We ran r2SCAN on O-vacancy defect near the interface of an amorphous Y2O3 film on amorphous SiO2 (2.7 Å from interface 1 in a-Y2O3, coordinated by 4 Y) (remark: one site in one model; shallow levels aren't counted; the defect moves or rebonds away from this site; a lower structure may be missing) and found that its stable defect charge at EF − EV = 0, with EV that of a-Y2O3 is 2 e and its defect charge state with the Fermi level at the conduction band edge of amorphous Y2O3 is -1 e.